A 2D form of Pb$_3$Bi$_2$Sb$_4$Te$_{12}$ was studied in PBE, where its electron effective mass equals 0.10 m_e. Within LDA, Cu$_3$VSe$_3$S (R3m, no. 160) is found to have an electron effective mass of 1.43 m_e. Within PBEsol, Pb4S2SeTe (C2/m) (remark: doubtful) is found to have an electron effective mass of 0.12 m_e. Within r²SCAN+D4, a 2D form of ordered InSe$_{0.5}$S$_{0.5}$ (R3m, no. 160) (2 ML) is found to have an electron effective mass of 0.21 m_e.